First-principles data

| Compound | Symmetry | System | Theory | Remark | Result |
|---|---|---|---|---|---|
| gas-phase reaction ZrH2 → ZrH + H | - | - | ωB97M-V//PBE0-D3(BJ) | not checked against measurements; a ground state's spin is unsure; spin-orbit coupling is treated only roughly | bond dissociation enthalpy at 298 K 301.6 kJ mol⁻¹; reaction Gibbs free energy at 298 K and 1 bar 274 kJ mol⁻¹; reaction Gibbs free energy at 500 K and 1 bar 254 kJ mol⁻¹; reaction Gibbs free energy at 700 K and 1 bar 233 kJ mol⁻¹ |
| an isolated pair of neutral C and Cu atoms | - | lowest electronic state found, classical scattering by the repulsive part of the potential, by centre-of-mass energy | scalar-relativistic PBE0 | not checked against measurements | momentum transfer cross-section σmt at a collision energy of 100 eV 1.87 Å²; momentum transfer cross-section σmt at a collision energy of 300 eV 1.08 Å²; momentum transfer cross-section σmt at a collision energy of 1000 eV 0.519 Å²; momentum transfer cross-section σmt at a collision energy of 3000 eV 0.214 Å² |
| single Mo impurity atom in a borosilicate glass of composition four B to 15 Si | - | charge 0, mean over cells' lowest sites | DD-PBE0 on r²SCAN geometries | not checked against measurements; the glass is a bond-switching model | solution energy relative to a free Mo atom -0.04 eV |
| α-Al2O3 | - | C_O–v_O pair, charge +1, spin 1/2, about C1 symmetry, nucleus: O with 4 Al at 1.86 to 1.98 Å, 2.79 Å from the atom with the most spin | DD-PBE0 on HSE06 geometries | - | isotropic part of the ¹⁷O hyperfine tensor -23.7 MHz; anisotropic ¹⁷O hyperfine coupling constant b (A∥ = a + 2b) -5.05 MHz; ¹⁷O nuclear quadrupole coupling e²Qq/h 2.31 MHz; spin-up minus spin-down electron count in the atom's Voronoi cell 0.034 electrons |
| bare TiN(100) slab | - | reaction MoCl5 → MoCl4* + Cl* at a full inhibitor layer of acetic acid (bound by AcOH → C2H3O2* + ½ H2; 5.6 per nm²), 1.78 nm² cell | rev-vdW-DF2//r²SCAN+rVV10 | not checked against measurements; from a constrained structure, not a true saddle | transition-state energy referenced to the reactants at infinite separation 1.03 eV; ΔETS = ETS(with inhibitor) − ETS(without inhibitor), best site on each surface 5.86 eV |
| gaseous BeH2 | - | name: beryllium dihydride | B2GP-PLYP-D3(BJ)//ωB97X-D3(BJ) | not checked against measurements | first vertical ionization energy 11.88 eV; IP_ad (cation is a complex of weakly interacting fragments) 10.38 eV |
| SiH3 adsorbed on Mo(110) precovered with 1.7 (CH3)3CN per nm² | - | 1.75 nm² cell | rev-vdW-DF2 | this method missed its lab check on clean surfaces; an adsorbed state may be short-lived | formation energy relative to SiH4(g) and H2(g) -2.20 eV |
| rhombohedral YOF | No. 166 | As_F center | DFT-HSE06 | - | nearest-neighbour As–O distance, charge state 0 1.95 Å; off-center distance of the As dopant, charge state 0 0.74 Å; nearest-neighbour As–Y distance, charge state -1 2.59 Å; off-center distance of the As dopant, charge state -1 0.17 Å; nearest-neighbour As–Y distance, charge state -2 2.52 Å; off-center distance of the As dopant, charge state -2 0.25 Å |
| OH-terminated α-quartz SiO2(0001) (geminal silanols, 9.7 OH/nm²) | - | etch step (*O)2SiF2 + HCl(g) + NH3(g) → (*O)SiClF2 + *OH + NH3(g) (HCl breaking the Si-O back bond, with NH3 as the proton's relay), 1.44 nm² cell | r²SCAN+rVV10 | the saddle covers only a later part of the step | Si-Cl distance at the transition state (a bond that the reaction forms) 2.10 Å; N-H distance at the transition state (a bond that the reaction forms) 1.02 Å; O-H distance at the transition state (a bond that the reaction forms) 1.05 Å; scissile Cl–H bond length in the transition structure 3.75 Å; scissile N–H bond length in the transition structure 1.63 Å; scissile Si–O bond length in the transition structure 2.09 Å |
| the reaction Ru(C2H5)Cp(CO)2(g) + 6 H2(g) + NH3(g) → Ru(s) + HCN(g) + 2 CO(g) + 6 CH4(g) | - | - | RPBE//rev-vdW-DF2 | this method missed its lab check, putting depositions too far uphill | ΔE_elec of reaction -3.47 eV; free energy change of the reaction at 200 °C, 1 bar of each gas -4.02 eV; free energy change of the reaction at 300 °C, 1 bar of each gas -4.26 eV; free energy change of the reaction at 400 °C, 1 bar of each gas -4.48 eV |
| Be/F co-substituted rutile TiO2 (1 Ti-site Be and 2 O-site F per 8 f.u.) | - | lowest arrangement found, stress-free, space group Cm, the ideal rutile cell's axes a ≤ b | r²SCAN+rVV10 | not checked against measurements | a 4.585 Å; unit cell parameter b 4.628 Å; cell length c 2.928 Å; cell volume divided by the number of formula units 31.07 Å3; maximum deviation from 90° of the angles between lattice vectors 0.6 degrees |
| gas-phase reaction Sc(SiH3)3 → Sc(SiH3)2 + SiH3 | - | - | ωB97M(2)//PBE0-D3(BJ) | not checked against measurements | bond dissociation enthalpy at 298 K 210.1 kJ mol⁻¹ |